crystal	functional	shortest bond from adsorbate C to surface Co [Å]	shortest bond from adsorbate N to surface Si [Å]	shortest bond from adsorbate N to surface Co [Å]	C-C bond length within the adsorbate [Å]	C-N bond length within the adsorbate [Å]
CH3C(CH3)NH/CoSi(100) with mixed Co/Si termination	rev-vdW-DF2	2.06	1.87	2.01	1.51	1.40